DFT results

Crystal	Space group	Functional	Remark	Result
Y3InN	Pm-3m	AM05+U	-	volume 21.6 Å³/atom
SrRh4P3	P4/mmm	LDA	-	density of states within about 0.2 eV of the Fermi level 0.343 states/eV per atom
Ca2SrHf2O7	I4/mmm	PBEsol	-	mean electron mass 0.49 m_e
Sr2ZnSbBi	Cmc21	r2SCAN	doubtful: a reported test of magnetic order or of stability may not show what is said of it	highest zone-centre vibration of the computed cell 160.5 cm⁻¹
MgCd5S4Se2	Cm	r2SCAN	-	energy of formation -0.93 eV/atom
RbAgInF6	C2	PET-MAD-S 1.6 (machine-learned potential)	without LO-TO splitting	top optical phonon 498 cm-1
In2GaP3	Cmc21	PET-MAD-S 1.6 (machine-learned potential)	without LO-TO splitting	top optical phonon 360 cm-1
SbCl2Br	P1	RPA@r2SCAN	doubtful: it includes the strain energy of another functional's geometry	energy of formation -0.83 eV/atom